Calculated properties

elementary step acac* + HCOOH* -> Hacac* + HCOO* on the Rh(100) surface, Hacac: acetylacetone (enol), acac: acetylacetonate
functional: harmonic transition-state theory on r2SCAN+rVV10//rev-vdW-DF2
remark: the same calculation in rev-vdW-DF2 missed its lab check on barriers
log10 of the reverse rate coefficient in s⁻¹ per surface site at 300 °C, for unit coverages of the reacting species: 7.5